First-principles data

compound & symmetry & case & method & remark & result \\
\hline
RbVFeO6 & Imma & - & LDA & - & density 4.302 g/cm³; mean distance to the nearest neighbour 1.929 Å; lattice constant a 6.704 Å; lattice constant b 6.901 Å; lattice constant c 9.619 Å; mean distance from the Fe site to its 6 nearest neighbours 1.790 Å \\
F$_{5}$Mn$_{3}$O & #2 & (001) biaxial strain, ε = +1.5% & PBEsol & not the ground state & density of states within about 0.4 eV of the Fermi level 0.182 states/eV per atom; spin polarisation near the Fermi level 99.87 %; largest spin moment on one atom 4.107 μB; energy relative to the unstrained cell 2.677 meV/atom; mean in-plane stress, positive in tension 2.345 GPa \\